Formula & Symmetry & System & Theory & Remark & Result \\
\hline
NbN & P-6m2 & Be migration by the interstitial mechanism & RPBE on r²SCAN geometries & not checked against measurements & migration barrier (within the (001) plane) 4.56 eV; upper bound on the migration barrier (in all three dimensions) 5.08 eV; solution energy at the highest saddle (against bulk Be) 6.67 eV \\
diffusion of the pair of substitutional Cu and a vacancy on Al sites along the Σ3 (112)[1-10] symmetric tilt grain boundary in L12 Al3Sc & - & - & r2SCAN & not checked against measurements & migration barrier (along [1-10]) 1.15 eV; migration barrier (along [11-1]) 1.24 eV; migration barrier in the easiest direction minus the bulk's 0.00 eV; migration barrier in the easiest direction minus the bulk's, plus the segregation energy -0.47 eV \\
HfC & Fm$\bar{3}$m & Ni$_{\mathrm{i}}$ diffusion & RPBE on r²SCAN geometries & not checked against measurements & migration barrier (in all three dimensions) 1.15 eV; solution energy at the highest saddle (against bulk Ni) 6.06 eV \\
Ta$_{4}$N$_{5}$ & I4/m & Au$_{\mathrm{i}}$ diffusion & PBEsol on r²SCAN geometries & not checked against measurements; a lower, disordered structure isn't counted & migration barrier (along [001]) 4.27 eV; upper bound on the migration barrier (in all three dimensions) 4.84 eV; solution energy at the highest saddle (against bulk Au) 10.14 eV \\
ZrSi$_{2}$ & Cmcm & vacancy-assisted Be migration, substitutional on the Si site, bound to V_Si, lattice parameters c < a < b & r2SCAN & not checked against measurements; activation energies built on it missed their lab check & migration barrier (along [001]) 1.35 eV; upper bound on the migration barrier (in all three dimensions) 1.70 eV; top of the highest hop in which the guest moves (above the lowest guest-vacancy pair) 1.35 eV \\
diffusion of the interstitial C along the Σ5 (310)[001] symmetric tilt grain boundary in fluorite CoSi2 & - & - & r2SCAN & not checked against measurements & migration barrier (along [001]) 1.66 eV; migration barrier (along [1-30]) 2.30 eV \\
Pd2Si & P-62m & Sn migration by the vacancy mechanism, on Pd's site, paired with a vacancy of Pd & RPBE on r²SCAN geometries & not checked against measurements; an upper bound; activation energies built on it missed their lab check & migration barrier (within the (001) plane) 1.19 eV; top of the highest hop in which the guest moves (above the lowest guest-vacancy pair) 0.50 eV \\
Ta2AlC & P63/mmc & Cd migration by the vacancy mechanism, on Al's site, paired with a vacancy of Al & PBEsol on r²SCAN geometries & not checked against measurements; activation energies built on it missed their lab check & migration barrier (within the (001) plane) 0.70 eV; top of the highest hop in which the guest moves (above the lowest guest-vacancy pair) 0.58 eV \\
OsAl & Pm$\bar{3}$m & vacancy-assisted Sn migration, on the Al sublattice, in a pair with one Al vacancy & optB86b-vdW on r²SCAN geometries & not checked against measurements; an upper bound; activation energies built on it missed their lab check & migration barrier (in all three dimensions) 3.83 eV; top of the highest hop in which the guest moves (above the lowest guest-vacancy pair) 3.41 eV \\
W & Pm$\bar{3}$n & vacancy-assisted Mn migration, on the W sublattice, in a pair with one W vacancy & r2SCAN & not checked against measurements & migration barrier (in all three dimensions) 2.96 eV; top of the highest hop in which the guest moves (above the lowest guest-vacancy pair) 2.16 eV; solute-vacancy binding energy (positive if they attract) 0.03 eV \\
Os & P63/mmc & Sn migration by the vacancy mechanism, on Os's site, paired with a vacancy of Os & PBEsol on r²SCAN geometries & not checked against measurements & migration barrier (within the (001) plane) 3.47 eV; upper bound on the migration barrier (in all three dimensions) 3.63 eV; top of the highest hop in which the guest moves (above the lowest guest-vacancy pair) 1.11 eV; solute-vacancy binding energy (positive if they attract) 0.89 eV \\
RuSi & Pm$\bar{3}$m & vacancy-assisted La migration, on the Ru sublattice, in a pair with one Ru vacancy & r2SCAN & not checked against measurements; an upper bound; activation energies built on it missed their lab check & migration barrier (in all three dimensions) 3.25 eV; top of the highest hop in which the guest moves (above the lowest guest-vacancy pair) 0.52 eV \\
VN & P$\bar{6}$m2 & vacancy-assisted Os migration, on the N sublattice, in a pair with one N vacancy & RPBE on r²SCAN geometries & not checked against measurements; activation energies built on it missed their lab check & migration barrier (within the (001) plane) 3.54 eV; upper bound on the migration barrier (in all three dimensions) 3.54 eV; top of the highest hop in which the guest moves (above the lowest guest-vacancy pair) 3.54 eV \\
Mo$_{3}$Al & Pm$\bar{3}$n & vacancy-assisted Sn migration, on the Mo sublattice, in a pair with one Mo vacancy & r2SCAN & not checked against measurements; an upper bound; activation energies built on it missed their lab check & migration barrier (along [010]) 4.12 eV; upper bound on the migration barrier (in all three dimensions) 4.30 eV; top of the highest hop in which the guest moves (above the lowest guest-vacancy pair) 2.62 eV \\
HfB2 & P6/mmm & Nb migration by the vacancy mechanism, on Hf's site, paired with a vacancy of Hf & PBEsol on r²SCAN geometries & not checked against measurements; activation energies built on it missed their lab check & migration barrier (within the (001) plane) 7.24 eV; upper bound on the migration barrier (in all three dimensions) 9.15 eV; top of the highest hop in which the guest moves (above the lowest guest-vacancy pair) 7.24 eV \\
Σ3 (112)[1$\bar{1}$0] symmetric tilt grain-boundary diffusion of the substitutional P–vacancy pair, vacancy on Rh sites, in CsCl-type RhAl & - & - & PBEsol & not checked against measurements; a path might leave an antisite behind & migration barrier (along [1-10]) 3.17 eV; migration barrier (along [11-1]) 3.58 eV; migration barrier in the easiest direction minus the bulk's -0.32 eV; migration barrier in the easiest direction minus the bulk's, plus the segregation energy -1.96 eV \\
Ni$_{2}$Si & Pnma & vacancy-assisted Rh migration, substitutional on the Ni site, paired with a Ni vacancy, b < a < c setting & r2SCAN & not checked against measurements; activation energies built on it missed their lab check & migration barrier (along [010]) 1.29 eV; upper bound on the migration barrier (within the (100) plane) 1.89 eV; upper bound on the migration barrier (in all three dimensions) 2.13 eV; top of the highest hop in which the guest moves (above the lowest guest-vacancy pair) 1.21 eV \\
NbB$_{2}$ & P6/mmm & vacancy-assisted Au migration, on the Nb sublattice, in a pair with one Nb vacancy & PBEsol on r²SCAN geometries & not checked against measurements; activation energies built on it missed their lab check & migration barrier (within the (001) plane) 5.92 eV; upper bound on the migration barrier (in all three dimensions) 8.25 eV; top of the highest hop in which the guest moves (above the lowest guest-vacancy pair) 5.92 eV \\
IrSi & Pnma & vacancy-assisted Ga migration, substitutional on the Si site, paired with a Si vacancy, b < a < c setting & optB86b-vdW on r²SCAN geometries & not checked against measurements; activation energies built on it missed their lab check & migration barrier (along [010]) 1.14 eV; upper bound on the migration barrier (in all three dimensions) 1.68 eV; top of the highest hop in which the guest moves (above the lowest guest-vacancy pair) 0.72 eV \\
sinoite (Si$_{2}$N$_{2}$O) & - & Cr$_{\mathrm{i}}$ diffusion, path: the lowest for long-range travel along one line, charge +2 & r2SCAN & not checked against measurements & migration barrier 0.30 eV \\
diffusion of the interstitial H along the Σ9 (221)[1-10] symmetric tilt grain boundary in CsCl-type RuAl & - & - & r2SCAN & not checked against measurements & migration barrier (along [1-10]) 0.42 eV; migration barrier (along [11-4]) 0.71 eV; migration barrier in the easiest direction minus the bulk's 0.23 eV; migration barrier in the easiest direction minus the bulk's, plus the segregation energy -0.22 eV \\
Ni3Si & Pm-3m & Pd migration by the vacancy mechanism, on Ni's site, paired with a vacancy of Ni & optB86b-vdW on r²SCAN geometries & not checked against measurements; an upper bound; activation energies built on it missed their lab check & migration barrier (in all three dimensions) 1.12 eV; top of the highest hop in which the guest moves (above the lowest guest-vacancy pair) 0.76 eV \\
surface V_Si on LaSi$_{2}$(101) (ThSi$_{2}$ prototype, Si termination) & - & unreconstructed & RPBE & the same calculation in r2SCAN missed its lab check on pure metals' adatoms; its lowest form is 2 × Si vacancy plus Si adatom; a lower path may exist; a lower form of the defect may exist; may not be converged with the cell's size; another, rearranged cut of this plane is lower; this ideal face wouldn't be stable in equilibrium & migration barrier (across [010]) 1.92 eV; saddle-point energy relative to the unreconstructed defect (across [010]) 1.81 eV \\
MoC & P$\bar{6}$m2 & Cr$_{\mathrm{i}}$ diffusion & r2SCAN & not checked against measurements & migration barrier (within the (001) plane) 1.65 eV; upper bound on the migration barrier (in all three dimensions) 2.85 eV; solution energy at the highest saddle (against bulk Cr) 8.41 eV \\